DFT results

ωB97X-D3(BJ) gives gaseous TaCl4(O2CH) (name: tetrachloro(formato)tantalum) a largest Cl–Ta–O bond angle of 156 deg and a θ(O–Ta–O) of 60 deg. ωB97X-D3(BJ) gives gaseous TaCl4(OEt) (name: tetrachloro(ethoxo)tantalum) a largest Cl–Ta–O bond angle of 117 deg.